Simulation summary

| formula | case | functional | remark | energy change of the surface reaction, each species adsorbed on its own [eV] |
|---|---|---|---|---|
| reaction Ir(acac)(CO)2* + O* → Ir(CH3C(O)CHC(CH2)O)(CO)2* + OH* on Ir(100) | acac: acetylacetonate | optB88-vdW//rev-vdW-DF2 | this method puts whole depositions too far uphill | -0.78 |